Calculated properties

formula; symmetry; system; functional; remark; result
alpha-cristobalite SiO2; P41212; -; non-SCC DFTB (tight binding); -; energy relative to the P6322 structure -8.08 meV/atom
CaCl2H2Rb2; P4/mmm; -; r2SCAN+rVV10; -; energy of formation -1.48 eV per atom
Ti7V; P-6m2; -; PET-OMat-S (machine-learned potential); -; energy of formation 0.05 eV per atom
Al2GaO6Sc; R3; -; DFT (PBE); -; static permittivity 15.1
murdochite-type MnNi6O8; -; -0.5% uniaxial strain along [110]; DFT (PBE); not the ground state; net moment 0.91 μB per atom
ordered MnPS1.5Se1.5; R3; -; HSE06 hybrid DFT; -; net moment 0.00 μB per atom
WReS2Se2; P-6m2; +1.5% biaxial strain in the (0001) plane; r2SCAN+rVV10; -; volume 19.3 Å³ per atom
silver antimony disulfide; R-3m; -; MACE-MPA-0 (machine-learned potential); -; lowest optical phonon at the zone centre (negative if imaginary) 38.39 cm⁻¹